First-principles data

MoCl4* dissociation to MoCl3* + Cl* on NH/Mo(110) with 7.1 NH species/nm², lateral cell area: 1.12 nm² by harmonic transition-state theory on r2SCAN+rVV10//rev-vdW-DF2 (remark: the same calculation in rev-vdW-DF2 missed its lab check on clean surfaces' barriers; the layer has a lower arrangement that the search missed; the barrier may be far too high, as the path may not begin at the reactant's lowest pose; the layer rearranges into a higher form than its reference, and a lower one may exist; the search may have missed a lower arrangement of the layer; may be too fast, as any rise to the separated fragments isn't counted) -> log10 of the unblocked reaction probability per gas-surface encounter at 300 °C (no blocking by the layer) 0.0
elementary step BH2F* + * → BHF* + H* on Ru(0001) by harmonic transition-state theory on optB88-vdW//rev-vdW-DF2 (remark: the same calculation in rev-vdW-DF2 missed its lab check on barriers; a reactant or product has no intact minimum) -> common logarithm of the reaction probability per molecule striking the surface from the gas at 300 °C 0.0
reaction Rh(C2H4)2(Cp)* → Rh(C2H4)(Cp)* + C2H4* on Rh(111) precovered with 5.1 H per nm², lateral cell area: 1.57 nm² by harmonic transition-state theory on optB88-vdW//rev-vdW-DF2 (remark: the same calculation in rev-vdW-DF2 missed its lab check on clean surfaces' barriers; a lower path, on which other bonds change too, may exist; any barrier to entering the layer is left out; only an estimate, as no saddle converged; may be too fast, as any rise to the separated fragments isn't counted) -> log10 of the unblocked reaction probability per gas-surface encounter at 300 °C (no blocking by the layer) -0.1